Ga₂PdSc₃ (P4/mmm) by HSE06 → electronic density of states near the Fermi level (within about 0.4 eV) 0.364 states/eV per atom
WTa₁₅ (Pm-3m), niobium atom occupying a tantalum lattice site (Nb_Ta) (site 1 of 4), 1 of 30 replaced by r2SCAN+SOC → electronic density of states near the Fermi level (within about 0.4 eV) 1.231 states/eV per atom
PdAgS4 (P2/c), neutral S-on-Pd antisite, 24-atom cell by PBEsol (remark: doubtful: the cell's symmetry or starting geometry may have kept it from a lower structure) → electronic density of states near the Fermi level (within about 0.4 eV) 0.480 states/eV per atom
Ti6WCo5 (Immm) by r2SCAN → electronic density of states near the Fermi level (within about 0.4 eV) 0.548 states/eV per atom, electron spin polarization in an energy window around EF 53.48 %, largest atomic spin magnetic moment 1.223 Bohr magnetons
Pt₈Ti (I4/mmm), gold atom occupying a platinum lattice site (Au_Pt) (next to 11 Pt and 1 Ti), doped with 4.17% gold by PBEsol → electronic density of states near the Fermi level (within about 0.4 eV) 0.824 states/eV per atom
PtSr₂I (P2₁/m) by HSE03 → electronic density of states near the Fermi level (within about 0.4 eV) 0.357 states/eV per atom
NiFe₄Hf (F-43m) by PBEsol → electronic density of states near the Fermi level (within about 0.4 eV) 1.117 states/eV per atom, electron spin polarization in an energy window around EF -27.10 %, Voigt–Reuss–Hill shear modulus 98.48 GPa, VRH-averaged elastic modulus E 252.1 GPa, elastic modulus C11 294.4 GPa, elastic modulus C12 138.9 GPa
Al₄Cu₃AgLa₂ (P-4m2), neutral antisite copper on the aluminum sublattice (Cu_Al) (site 3 of 3), 30-atom host supercell by PBEsol → electronic density of states near the Fermi level (within about 0.4 eV) 0.645 states/eV per atom
SnIn₂YSe₄ (P2/m), neutral antisite selenium on the tin sublattice (Se_Sn), 32-atom host supercell by r2SCAN (remark: doubtful: the cell's symmetry or starting geometry may have kept it from a lower structure) → electronic density of states near the Fermi level (within about 0.4 eV) 0.232 states/eV per atom
Zn₄Pt₄Sr₃ (I-42m) by PBEsol → electronic density of states near the Fermi level (within about 0.4 eV) 0.348 states/eV per atom
Pd₄Mg₈Ca (C2/m) by PBEsol → electronic density of states near the Fermi level (within about 0.4 eV) 0.432 states/eV per atom
AlMg₅Ca₆ (C2/m), manganese atom occupying a magnesium lattice site (Mn_Mg) (site 1 of 3), 1 of 10 replaced by r2SCAN → electronic density of states near the Fermi level (within about 0.4 eV) 0.684 states/eV per atom, electron spin polarization in an energy window around EF -0.77 %, total spin moment per cell 4.316 Bohr magnetons, largest atomic spin magnetic moment 4.353 Bohr magnetons